{"formula": "MgAl2SiN4", "sg": "P21", "case": "(101) surface", "xc": "r2SCAN", "remark": "on (101), C nearest to Al, H to N", "barrier to splitting adsorbed CH4 in r2SCAN [eV]": 0.46, "barrier to splitting gaseous CH4 in r2SCAN [eV]": 0.19, "transition-state energy for splitting CH4 in r2SCAN [eV]": 0.19}
{"formula": "Ba₂HfZrN₄(1 0 2) surface", "sg": "P4/nmm, #129", "xc": "r2SCAN", "remark": "on (102), C next to Hf, H to Hf and N", "barrier to splitting adsorbed CH4 in r2SCAN [eV]": 0.67, "barrier to splitting gaseous CH4 in r2SCAN [eV]": 0.48, "transition-state energy for splitting CH4 in r2SCAN [eV]": 0.48}
{"formula": "ScRhZrRuTe₂(1 0 1̄) surface", "sg": "P2₁/m, #11", "xc": "r2SCAN", "remark": "on the Te side of (10−1), C next to Rh and Sc, H to Rh", "barrier to splitting adsorbed CH4 in r2SCAN [eV]": 0.77, "barrier to splitting gaseous CH4 in r2SCAN [eV]": 0.47, "transition-state energy for splitting CH4 in r2SCAN [eV]": 0.47}
{"formula": "AgCd₂GaSe₂S₂(0 1 0) surface", "sg": "Cm, #8", "xc": "r2SCAN", "remark": "on (010), C next to Ga, H to Ga and S", "barrier to splitting adsorbed CH4 in r2SCAN [eV]": 1.79, "barrier to splitting gaseous CH4 in r2SCAN [eV]": 1.66, "transition-state energy for splitting CH4 in r2SCAN [eV]": 1.66}
{"formula": "Ca3GeO", "sg": "Pnma", "case": "(100) surface", "xc": "r2SCAN", "remark": "on (100), C next to Ca, H to Ca and Ge", "barrier to splitting adsorbed CH4 in r2SCAN [eV]": 0.89, "barrier to splitting gaseous CH4 in r2SCAN [eV]": 0.76, "energy of CH4's fragments side by side in r2SCAN [eV]": 0.06, "transition-state energy for splitting CH4 in r2SCAN [eV]": 0.76}
{"formula": "Nb5Ge4", "sg": "Pnma", "case": "(101) surface", "xc": "r2SCAN", "remark": "on (101), next to Nb", "barrier to splitting adsorbed CH4 in r2SCAN [eV]": 0.55, "barrier to splitting gaseous CH4 in r2SCAN [eV]": 0.34, "energy of CH4's fragments side by side in r2SCAN [eV]": -0.20, "transition-state energy for splitting CH4 in r2SCAN [eV]": 0.34}
{"formula": "Er₁₀ZrCoNi₇Bi₁₁(1 0 0) surface", "sg": "P1, #1", "xc": "r2SCAN", "remark": "on the first side of (100), C next to Ni, H to Er and Ni", "barrier to splitting adsorbed CH4 in r2SCAN [eV]": 0.59, "barrier to splitting gaseous CH4 in r2SCAN [eV]": 0.37, "energy of CH4's fragments side by side in r2SCAN [eV]": 0.03, "transition-state energy for splitting CH4 in r2SCAN [eV]": 0.37}
{"formula": "Ag₂HgGeTe₃Se(0 1 0) surface", "sg": "Cm, #8", "xc": "r2SCAN", "remark": "on (010), C next to Ag, H to Ag and Te", "barrier to splitting adsorbed CH4 in r2SCAN [eV]": 2.13, "barrier to splitting gaseous CH4 in r2SCAN [eV]": 2.01, "transition-state energy for splitting CH4 in r2SCAN [eV]": 2.01}